First-principles data

Calculations on triclinic C₂H₁₈F₆N₈O₂Si [P1̄, triclinic] with r²SCAN+rVV10 yield a compression modulus of 23 GPa.
Calculations on trigonal Mn₄Zn₂CN [P3̄m1, trigonal] with DFT (r2SCAN) yield a compression modulus of 115 GPa.
With DFT (r2SCAN), we obtain for triclinic La₄Zr₃O₁₂ [P1̄, triclinic] a compression modulus of 154 GPa.
Calculations on thortveitite-type Cd₂V₂O₇ with DFT (r2SCAN) yield a compression modulus of 95 GPa.
Calculations on monoclinic Ta₂VS₆ [Cm, monoclinic] with r²SCAN+rVV10 yield a compression modulus of 49 GPa.
Calculations on Na2Cd2TeO6 [C2/m] with DFT (r2SCAN) yield a compression modulus of 68 GPa.
With DFT (r2SCAN), we obtain for tetragonal Y₂RhIr₄Ge₃ [P4̄m2, tetragonal] a compression modulus of 184 GPa.
Calculations on monoclinic BaMg₃GeN₄ [Cm, monoclinic] with DFT (r2SCAN) yield a compression modulus of 113 GPa.
Calculations on tetragonal V₇Pt [I4/mmm, tetragonal] with DFT (r2SCAN) yield a compression modulus of 218 GPa.
With DFT (r2SCAN), we obtain for tetragonal Ca₂AgZn₄Ge₃ [P4̄m2, tetragonal] a compression modulus of 71 GPa.
Calculations on orthorhombic Mg₆GaBi [Amm2, orthorhombic] with DFT (r2SCAN) yield a compression modulus of 43 GPa.
With DFT (r2SCAN), we obtain for orthorhombic ZrMnAl [Amm2, orthorhombic] a compression modulus of 98 GPa.
With DFT (r2SCAN), we obtain for orthorhombic Y₅P₄Se [Immm, orthorhombic] a compression modulus of 90 GPa.
With DFT (r2SCAN), we obtain for tetragonal BaPr₂CoS₅ [I4/mcm, tetragonal] a compression modulus of 66 GPa.
Calculations on triclinic AgMg₂Nb₂O₈ [P1̄, triclinic] with DFT (r2SCAN) yield a compression modulus of 123 GPa.
With DFT (r2SCAN), we obtain for CuIn5S8 [F-43m] a compression modulus of 76 GPa.
With r²SCAN+rVV10, we obtain for monoclinic C₃H₁₀I₃NO₃Pb [C2, monoclinic] a compression modulus of 15 GPa.
With r²SCAN+rVV10, we obtain for trigonal BiPoBr [P3m1, trigonal] a compression modulus of 25 GPa.
Calculations on double perovskite Ca₂CrSbO₆ with r²SCAN+U yield a compression modulus of 176 GPa.
Calculations on orthorhombic Ni₄InSb [Cmcm, orthorhombic] with DFT (r2SCAN) yield a compression modulus of 154 GPa.
Calculations on GdNi4P2 [P42/mnm] with DFT (r2SCAN) yield a compression modulus of 178 GPa.
With DFT (r2SCAN), we obtain for orthorhombic ErCoC₂ [Amm2, orthorhombic] a compression modulus of 188 GPa.
Calculations on triclinic C₁₅H₁₁AgCl₃N₅O₃ [P1̄, triclinic] with r²SCAN+rVV10 yield a compression modulus of 20 GPa.
Calculations on rhombohedral Y₃Se [R3̄m, rhombohedral] with r²SCAN+rVV10 yield a compression modulus of 54 GPa.